First-principles data

Compound & Space group & Case & Functional & Remark & Result \\
\hline
4H-SiC & P63mc & Cl on C's site next to P on C's site, 4H polytype, charge 0, on the C site with 4 Si at 1.88 to 1.90 Å and the C site with 4 Si at 1.89 Å & r2SCAN & such values missed their lab check & initial-state C 1s core-level binding-energy shift relative to the perfect crystal, averaged over 2 atoms 3.5 Å from the defect center 0.42 eV; initial-state ΔE$_{B}$(C 1s) w.r.t. perfect crystal (avg. of 2 atoms at r = 4.1 Å from defect center, lower-valued of 2 site types at this r) 0.14 eV; initial-state C 1s core-level binding energy shift relative to the pristine crystal, averaged over 2 atoms at 4.1 Å from the defect center (higher value of 2 inequivalent site types at that distance) 0.39 eV; initial-state C 1s core-level binding-energy shift relative to the perfect crystal, averaged over 2 atoms 4.5 Å from the defect center 0.36 eV \\
cubic diamond (carbon) & - & Sc at a substitutional site, in the q = -1 charge state & r2SCAN & such values missed their lab check; one k-point can split like atoms by about 0.3 eV & initial-state C 1s core-level binding-energy shift relative to the perfect crystal, averaged over 4 atoms 1.9 Å from the defect center -3.48 eV; initial-state C 1s core-level binding-energy shift relative to the perfect crystal, averaged over 12 atoms 2.6 Å from the defect center -0.75 eV \\